HfZrI8 in P2/c, no. 13 was studied in r2SCAN, where its ΔHf equals -1.07 eV atom⁻¹.
LaPt5 in P6/mmm was studied in r2SCAN, where its mass per unit volume equals 16.51 g/cm³, its energy above the lowest-energy combination of other phases equals -109 meV/atom, its cohesive energy Ec equals 6.22 eV atom⁻¹ and its DOS(EF) equals 0.66 per eV per atom.
Within r2SCAN, AcPaC2 in R-3m is found to have a modulus of elasticity in shear of 45 GPa and a Young's modulus E of 120 GPa.
Ir11Pt2HgSn12Bi2 in R-3m was studied in r2SCAN, where its total magnetic moment per atom equals 0.00 μB per atom.
The (10-110) surface of Y2Zr3CN4 in R3m, no. 160 was studied in r2SCAN (remark: on the second side of (1 0 −1 10), with the saddle 0.23 eV below the gas), where its r2SCAN activation energy for NH3 dissociation from the gas phase equals 0.00 eV.
Zr on the Bi site (Zr_Bi) in TlBiTe2 in R-3m, no. 166 was studied in a hydrogen-like model (on r2SCAN+rVV10's band mass) (remark: a hydrogen-like estimate), where its ionisation energy of the Zr donor (E_CBM − ED) from HSE06 equals 0.00 eV and its HSE06 trap depth of the deepest defect level, relative to the nearest band edge equals 0.00 eV.
Within r2SCAN, RhPtP in F-43m, no. 216 is found to have a mass per unit volume of 12.45 g/cm³, an energy above the lowest-energy combination of other phases of 72 meV/atom, a cohesive energy Ec of 5.43 eV atom⁻¹ and a DOS(EF) of 0.70 per eV per atom.
Within r2SCAN, MnFe4Al in Pmma, no. 51 is found to have a ΔHf of -0.09 eV atom⁻¹.